Calculated properties

α-cristobalite SiO2(101) with 4.9 single silanols per nm², surface O atom (bonded to H and Si, and to Ga of the adsorbate; donating an H bond to O; level with the adsorbate-free surface's top heavy atom) beside intact adsorbed Ga(iPr)3, coverage 0.61 per nm² by PBEsol ΔSCF on r²SCAN+rVV10 geometries (remark: its lab check passed, but had no case like this) -> E$_B$(O 1s) (adsorbate-free surface E$_{vac}$ = 0, calibrated to one experimental line) 538.60 eV, O 1s BE shift from the substrate signal 0.66 eV
amorphous Si$_2$N$_2$O surface with NH$_2$, OH and NH densities of 1.7, 3.4 and 3.4 nm⁻², respectively, O atom (bonded to C, and to Si of the surface; accepting an H bond from O) of intact adsorbed butanal, coverage 0.85 per nm² by HSE06 ΔSCF on r²SCAN+rVV10 geometries (remark: its lab check passed, but had no case like this; one small patch, and a learned potential made the glass; the surface is metastable, as it has a lower form) -> E$_B$(O 1s) (adsorbate-free surface E$_{vac}$ = 0, calibrated to one experimental line) 536.93 eV, O 1s BE shift from the substrate signal 0.61 eV
hydroxylated α-Al$_2$O$_3$(0001) surface with 5.1 terminal and 5.1 bridging OH groups per nm², surface O atom (bonded to 2 H and Al; donating an H bond to Cl; level with the adsorbate-free surface's top heavy atom; one of 2 alike) beside reacted HCl (split into Cl (with no bond to the surface) and H (on O)), coverage 0.73 per nm² by r²SCAN ΔSCF on r²SCAN+rVV10 geometries (remark: its lab check passed, but had no case like this; other products may be lower) -> E$_B$(O 1s) (adsorbate-free surface E$_{vac}$ = 0, calibrated to one experimental line) 540.49 eV, O 1s BE shift from the substrate signal 3.97 eV, O 1s CLS in the initial-state approximation, relative to the substrate peak 2.68 eV, final-state component of the O 1s CLS (referenced to the substrate line) 1.29 eV
bare m-ZrO$_2$(-111) surface, surface O atom (bonded to 2 Zr, and to Ti of the adsorbate; level with the adsorbate-free surface's top heavy atom; one of 2 alike) beside the adsorbed product of the step TiCl3* → TiCl2* + Cl* (earlier: TiCl4 dissociates at its bond to Cl), coverage 0.75 per nm² by PBEsol ΔSCF on r²SCAN+rVV10 geometries (remark: its lab check passed, but had no case like this; the product may have lower forms) -> E$_B$(O 1s) (adsorbate-free surface E$_{vac}$ = 0, calibrated to one experimental line) 535.97 eV, O 1s BE shift from the substrate signal 0.63 eV
hydroxylated m-HfO$_2$(-111) with terminal and bridging OH coverages of 2.3 and 2.3 nm⁻², surface O atom (bonded to Hf, and to Si of the adsorbate; accepting an H bond from O; 0.1 Å above the adsorbate-free surface's top heavy atom) beside reacted SiMe2Cl2 (split into C2H6ClSi (on Hf and O) and Cl (on Hf)), coverage 0.76 per nm² by HSE06 ΔSCF on r²SCAN+rVV10 geometries (remark: its lab check passed, but had no case like this; other products may be lower) -> E$_B$(O 1s) (adsorbate-free surface E$_{vac}$ = 0, calibrated to one experimental line) 535.77 eV, O 1s BE shift from the substrate signal 0.57 eV
Ir(111)-(2×2) with 0.25 ML of O in fcc sites, O atom (bonded to H and Si, and to Ir of the surface; donating an H bond to O) of intact adsorbed SiMe3(OH), coverage 0.98 per nm² by PBEsol ΔSCF on r²SCAN+rVV10 geometries (remark: its lab check passed, but had no case like this) -> E$_B$(O 1s) (E$_F$ = 0, calibrated to one experimental line) 532.15 eV
a-Si$_3$N$_4$ with 4.3 NH$_2$/nm² and 4.3 NH/nm², O atom (in a molecule with no bond to the surface; bonded to H and C; accepting an H bond from N, donating an H bond to N) of intact adsorbed EtOH, coverage 0.86 per nm² by r²SCAN ΔSCF on r²SCAN+rVV10 geometries (remark: its lab check passed, but had no case like this; one small patch, and a learned potential made the glass; the surface is metastable, as it has a lower form) -> E$_B$(O 1s) (adsorbate-free surface E$_{vac}$ = 0, calibrated to one experimental line) 536.39 eV
hydroxylated hexagonal La$_2$O$_3$(0001) (10.0 OH/nm²), surface O atom (bonded to 2 H and La; donating 2 H bonds to O; 0.5 Å above the adsorbate-free surface's top heavy atom) beside reacted acetylacetone (enol) (split into C5H7O2 (on La) and H (on O)), coverage 0.83 per nm² by PBEsol ΔSCF on r²SCAN+rVV10 geometries (remark: its lab check passed, but had no case like this; one of several forms of this termination; the surface is metastable, as it has a lower form; other products may be lower; a little less sure, as it converged slowly) -> E$_B$(O 1s) (adsorbate-free surface E$_{vac}$ = 0, calibrated to one experimental line) 536.25 eV
bare Si$_{0.5}$Ge$_{0.5}$(100) slab with surface dimers buckled in a p(2 × 2) pattern, O atom (bonded to C, and to Si of the surface) of intact adsorbed CO2, coverage 0.82 per nm² by HSE06 ΔSCF on r²SCAN+rVV10 geometries (remark: one random arrangement of the alloy) -> E$_B$(O 1s) (adsorbate-free surface E$_{vac}$ = 0, calibrated to one experimental line) 536.41 eV
hydroxylated wz-ZnO(0001) (5.6 μ-OH nm⁻²), surface O atom (bonded to H and Zn, and to Ga of the adsorbate; 0.6 Å above the adsorbate-free surface's top heavy atom) beside the adsorbed product of the step O-H* + Ga(NMe2)3 → O-Ga(NMe2)2* + HNMe2, coverage 0.92 per nm² by PBEsol ΔSCF on r²SCAN+rVV10 geometries (remark: its lab check passed, but had no case like this; the slab has an unscreened polarization field; the slab's own field lowers the top's lines by roughly 0.2 eV against the substrate's; the product may have lower forms) -> E$_B$(O 1s) (adsorbate-free surface E$_{vac}$ = 0, calibrated to one experimental line) 535.10 eV, O 1s BE shift from the substrate signal 1.58 eV
Ti$_3$AlC(001)/amorphous HfO$_2$/Ti$_3$AlC(001), O atom (bonded to 1 Ti at 2.00 Å and 2 Hf at 2.00 to 2.04 Å; 4.1 Å from the defect's centre; 2.0 Å into the amorphous HfO2 from the electrode's outer plane) at a C vacancy (2.0 Å into the electrode from the electrode's outer plane) in a stack by r²SCAN ΔSCF (remark: atoms' shifts narrowly missed their lab check; one small model of the interface; the stack's own moments are left out; the oxide's binding energies are probably too high) -> O 1s core-electron binding energy (CEBE) from the Fermi level, with one-line calibration to experiment 530.83 eV
pristine rutile TiO$_2$(110), surface O atom (bonded to H and 2 Ti; level with the adsorbate-free surface's top heavy atom) beside the adsorbed product of the step H2O → OH* + H* (H2O dissociates at a bond to H), coverage 0.87 per nm² by PBEsol ΔSCF on r²SCAN+rVV10 geometries (remark: the product may have lower forms) -> E$_B$(O 1s) (adsorbate-free surface E$_{vac}$ = 0, calibrated to one experimental line) 537.27 eV, O 1s BE shift from the substrate signal 1.16 eV
rutile SnO$_2$(110) hydroxylated to 4.7 terminal OH and 4.7 bridging OH per nm², O atom (in CH4GaO; bonded to H and Ga; accepting an H bond from O, donating an H bond to O) of the adsorbed product of the step O-GaMe2* + H2O → O-GaMe(OH)* + CH4 (earlier: GaMe3 binds at O-H and loses Me as CH4), coverage 0.78 per nm² by HSE06 ΔSCF on r²SCAN+rVV10 geometries (remark: its lab check passed, but had no case like this; the product may have lower forms) -> E$_B$(O 1s) (adsorbate-free surface E$_{vac}$ = 0, calibrated to one experimental line) 536.62 eV, O 1s BE shift from the substrate signal 0.58 eV
monoclinic HfO2(010) between TiN(001) electrodes, added O atom (bonded to 5 Ti at 2.09 to 2.22 Å; 2.3 Å into the electrode from the electrode's outer plane) at interstitial O (2.3 Å into the electrode from the electrode's outer plane) in a stack by r²SCAN ΔSCF (remark: atoms' shifts narrowly missed their lab check; one small model of the interface; the stack has a lower, rebuilt form; includes a wider rearrangement of the stack; atoms move off their sites) -> O 1s core-electron binding energy (CEBE) from the Fermi level, with one-line calibration to experiment 530.97 eV
silicon (100) surface in the 2×1 reconstruction with one chlorine atom bonded to each dimer atom, O atom (in CH2O; bonded to C, and to Si of the surface) of reacted HCHO (inserted into a surface Si-Si bond), coverage 0.85 per nm² by r²SCAN ΔSCF on r²SCAN+rVV10 geometries (remark: other products may be lower) -> E$_B$(O 1s) (adsorbate-free surface E$_{vac}$ = 0, calibrated to one experimental line) 537.36 eV
clean (111) surface of aluminum, O atom (in C12H10Co2O6; bonded to C, and to 2 Al of the surface; one of 2 alike) of reacted dicobalt hexacarbonyl tert-butylacetylene (rearranged), coverage 0.91 per nm² by r²SCAN ΔSCF on r²SCAN+rVV10 geometries (remark: its lab check passed, but had no case like this; other products may be lower) -> E$_B$(O 1s) (E$_F$ = 0, calibrated to one experimental line) 532.26 eV